Computed values

We ran ωB97M-V//ωB97X-D3(BJ) on the gas-phase reaction RuCl2Br2⁻ → RuCl2Br + Br⁻ (remark: not checked against measurements) and found that its D(0 K) is 2.72 eV.
We ran rev-vdW-DF2 on r²SCAN+rVV10 geometries on one He atom in amorphous-phase Si3N4 (at one cell's bottleneck, in a ring of 4 Si and 4 N atoms, centred 1.75 Å from the nearest atom of the undisturbed glass, closest contact He to N 1.98 Å) (remark: not checked against measurements; a learned potential made the glass) and found that its Ea for permeation (highest transition state on the easiest route through the glass vs. the free gas) is 2.22 eV and its bottleneck energy of the easiest diffusion path through the glass, relative to the most stable site is 2.12 eV.
When a vdW bilayer of GaSe with zero twist angle and AbbA BccB stacking (sites lettered from the bottom, anions in capitals, doped by two symmetric gates, carriers at 300 K, atoms held fixed, steps are vacuum above minus below, each extrapolated to the plane midway between the outermost atoms) is calculated with LDA (remark: the same calculation in r2SCAN+rVV10 missed its lab check), the step in electrostatic potential with 3×10¹³ excess electrons per cm² is -10.3 mV.
We ran optB88-vdW//rev-vdW-DF2 on the reaction CC(O)CHCO* → OCCHCO* + C* on Co(0001) (remark: not checked against measurements) and found that its reaction energy for separately adsorbed reactants and products is -0.12 eV.
When gaseous Sb(SH)⁺ (cation of: (sulfanyl)antimony) is calculated with ωB97M-V//ωB97X-D3(BJ), the lowest-energy spin multiplicity is 2.
When wurtzite AlN with Mg on 25% of the cation sites and Ta on 12.5% of the cation sites ((0001) film at -1% biaxial strain, one quasi-random Al30Mg12Ta6N48 cell, uniform polarization reversal through the layered hexagonal structure) is calculated with r²SCAN+rVV10 (remark: not checked against measurements), the ferroelectric switching barrier is 296.5 meV per formula unit, the energy difference between the reversed and initial states at fixed dopant positions is -0.6 meV per formula unit and the c-axis spontaneous polarization, half the polarization change on switching is 127.8 μC cm⁻².
When the (101) symmetric tilt grain boundary about the [010] axis in θ-CuAl2, with Ag replacing Cu (4.34 solute atoms per nm²) is calculated with r2SCAN (remark: a lower structure of the clean boundary exists; the solute changed the boundary's structure), the minimum Ag–Al separation is 2.59 angstrom, the minimum Ag–Cu separation is 2.61 angstrom, the Ag solute Bader net charge is -1.50 e and the change in grain boundary normal expansion with respect to the clean boundary is 0.38 angstrom.
When an ordered monolayer of the carboxylic acid C13H26O2 (R-COOH → RCOO* + H*, R = dodecyl, H* on a surface anion) on bare (001) surface of the monoclinic polymorph of HfO2 (2.53 molecules per nm², 2 per cell) is calculated with BEEF-vdW on rev-vdW-DF2 geometries (remark: not checked against measurements; includes a rearrangement of the surface), the average reaction energy per adsorbate (uncoated surface and gas as reference, negative = favourable) is -2.84 eV.
When the band of the bend of SiH bonded to Ge and two Si (2 modes per cell) at the reacting site after the step GeH4(g) → GeH3* + H* (at the two atoms of one dimer (bare Si and bare Si)) on clean Si0.75Ge0.25(001)-2×1 (2.4 nm² cell) is calculated with PBEsol (remark: not checked against measurements; the product may have lower forms), the IIR per cell (E ⊥ surface) is 0.2 km/mol.
We ran r²SCAN-D4//ωB97X-D3(BJ) on the gas-phase dissociative electron attachment e⁻ + CF3CH2I → CH2ICF2⁻ (as loosely held pieces) + F (parent molecule: 1,1,1-trifluoro-2-iodoethane) (remark: not checked against measurements) and found that its 0 K thermochemical limit for the reaction is 1.72 eV.
When TaSi2 [P6222, no. 180] (0.2 at.% excess Ta) is calculated with RPBE + transition-state theory with r²SCAN vibrations (remark: the same calculation in r2SCAN missed its lab check on diffusion in compounds; a lower path may exist), the local Arrhenius slope −kB ∂ln D/∂(1/T) at 300 °C for net-transport, non-tracer D of Si along c is 1.67 eV, the log₁₀(Dc / cm² s⁻¹) for net Si transport at 100 °C (non-tracer) is -25.1, the log₁₀(Dc / cm² s⁻¹) for net Si transport at 300 °C (non-tracer) is -17.3 and the log₁₀(Dc / cm² s⁻¹) for net Si transport at 400 °C (non-tracer) is -15.1.
When the etch step (*NH)2(*O)SiF + HF(g) + H2O(g) → (*NH)(*O)SiF2···*NH2 + H2O(g) (HF adding across the Si-N back bond, with H2O as the proton's relay; NH in place of two of the site's O neighbours) on hydroxylated α-cristobalite SiO2(101) surface with a single-silanol density of 4.9 OH/nm² (1.63 nm² cell) is calculated with HSE06-D3(BJ)//r²SCAN+rVV10 (remark: r2SCAN+rVV10 missed its lab check on barriers; a better way to the gas may need less), the overall barrier including desorption (largest rise from any state to a later one) is 0.96 eV.
When the gas-phase reaction SnH2(NH3) → SnH2 + NH3 is calculated with a collision-limit estimate on r²SCAN-D4//PBE0-D3(BJ) (remark: not checked against measurements), the log10(k∞,max/s⁻¹) at 200 °C is 6.5, the log10(k∞,max/s⁻¹) at 300 °C is 8.2 and the log10(k∞,max/s⁻¹) at 400 °C is 9.4.
We ran rev-vdW-DF2//r²SCAN+rVV10 on the ligand transfer F* + GeCl4 → Cl* + GeFCl3, which hands Cl to a top Hf atom (originally bonded to 6 F) on HfF4(100) (1.52 nm² cell) (remark: not checked against measurements) and found that its initial-state adsorption energy E_ads (negative values indicate binding) is -0.41 eV, its overall reaction energy, separated reactants to separated products is 0.37 eV, its energy of the adsorbed products relative to the separated reactants, before desorption is -0.05 eV and its desorption energy of the volatile product is 0.42 eV.
When half-Heusler MgAuSn (r2SCAN structure) is calculated with r²SCAN with spin–orbit coupling, the vF (Fermi-surface average) is 10.5 ×10⁵ m/s.
When the reaction C2H2* → 2 CH* on N/Ti-terminated TiN(100) is calculated with harmonic transition-state theory on RPBE//rev-vdW-DF2, the 200 °C forward rate constant, log10(k/s⁻¹) is -4.7, the 300 °C forward rate constant, log10(k/s⁻¹) is -1.6, the 400 °C forward rate constant, log10(k/s⁻¹) is 0.5, the log10 of the backward rate constant in site⁻¹ s⁻¹ at 300 °C and unit coverages is 8.4 and the log10 of the fraction of gas-phase collisions with the surface that lead to reaction at 300 °C is -18.9.
We ran ωB97M-V//ωB97X-D3(BJ) on the fragmentation pathway [VOF2]⁺ → VF2 + [O]⁺ (gas phase) (remark: not checked against measurements) and found that its D(0 K) is 8.85 eV.
When Al(CH3)I* on Mo(110) is calculated with rev-vdW-DF2 (remark: this method missed its lab check; an adsorbate has partly split; a pose with a barely broken bond is lower; some starts fell apart, so it may be short-lived), the ΔEf [Al(s), CH4(g), HI(g), H2(g) reference] is -2.98 eV.
We ran DD-RSH-CAM on Co at an interstitial site (Co_i) in C40 MoSi2 (remark: a lower state may be missing; this method missed its lab check) and found that its q_max (stable charge states) is 0.00 e and its lowest stable charge state is -1 e.
We ran harmonic transition-state theory on RPBE//rev-vdW-DF2 on the reaction CH3OH* → CH3O* + H* on Rh(111) precovered with 6.0 CO per nm² (1.01 nm² cell) and found that its 200 °C forward rate constant, log10(k/s⁻¹) is 3.2, its 300 °C forward rate constant, log10(k/s⁻¹) is 5.0, its 400 °C forward rate constant, log10(k/s⁻¹) is 6.3 and its log10 of the backward rate constant in site⁻¹ s⁻¹ at 300 °C and unit coverages is 5.7.
When a surface Al atom (bonded to 3 O, and to Cl of the adsorbate; 0.4 Å above the adsorbate-free surface's top heavy atom; one of 3 alike) beside intact adsorbed AlCl3 on bare alpha-Al2O3 (0001) (coverage 0.73 per nm²) is calculated with HSE06 ΔSCF on r²SCAN+rVV10 geometries (remark: its lab check passed, but had no case like this), the ΔBE(Al 2p3/2) vs. the substrate peak is 0.49 eV.
We ran rev-vdW-DF2 on Hf(OtBu)4 adsorbed on W(110), with half a layer of O in threefold hollows (2×1) (coverage 0.59 per nm², intact) (remark: not checked against measurements; at best metastable, as a reacted form is lower in r2SCAN+rVV10) and found that its adsorption energy, negative when adsorption is favourable is -0.89 eV.
When gaseous EtCHO (name: propanal) is calculated with binary-encounter-Bethe (BEB) theory on Hartree-Fock orbitals with an ωB97M-V threshold (remark: not checked against measurements), the k_ion (Maxwellian electrons, kBT = 2 eV) is 1.2e-16 m³/s, the k_ion (Maxwellian electrons, kBT = 3 eV) is 1.1e-15 m³/s, the k_ion (Maxwellian electrons, kBT = 5 eV) is 8.2e-15 m³/s and the k_ion (Maxwellian electrons, kBT = 10 eV) is 5e-14 m³/s.
When the gas-phase reaction InHFCl⁻ → InHF + Cl⁻ is calculated with ωB97M-V//ωB97X-D3(BJ) (remark: not checked against measurements), the D(0 K) is 1.95 eV.